Simulation summary

Within hybrid DFT (HSE06), missing O atom with 2 H atoms added, near the boundary of monoclinic HfO₂(001) on amorphous SiO₂ (depth in a-SiO₂ = 2.0 Å, relative to interface 1) (remark: one site in one model; not checked against measurements) is found to have a binding energy (positive if bound) relative to 2 separate atoms of interstitial H 3.2 Å into the amorphous SiO2 (Fermi level at mid-gap of monoclinic HfO2) of -1.53 eV.